Simulation summary

Formula & Space group & System & Functional & Formation energy [eV atom⁻¹] \\
\hline
Ca3Ru & R-3m, no. 166 & - & r2SCAN meta-GGA & 0.1 \\
Ir3U2Zn & P6_3/mmc, no. 194 & - & r2SCAN meta-GGA & -0.6 \\
C3Mg4SeY2 & P2_1/m, no. 11 & - & r2SCAN meta-GGA & -0.4 \\
NiFeAl2S5 & P63/mmc & - & r2SCAN+rVV10 & -0.8 \\
RhS3V & R3m, no. 160 & - & r2SCAN+rVV10 & -0.9 \\
CsTaTe3 & P6_3mc, no. 186 & - & HSEsol & -0.7 \\
Au2Co2Se5 & C2/m, no. 12 & - & r2SCAN+rVV10 & -0.2 \\
Au21C10Se10 & P1, no. 1 & no spin & r2SCAN+rVV10 & 0.0 \\
Cr4ScSi4Tm & P4/mmm, no. 123 & - & r2SCAN meta-GGA & -0.5 \\
CrMnNbO6 & P4_2nm, no. 102 & - & r2SCAN+U & -2.4 \\
BrHOSn & Pbam, no. 55 & - & r2SCAN+rVV10 & -1.1 \\
CuAgBi & P3 & - & r2SCAN+rVV10 & 0.1 \\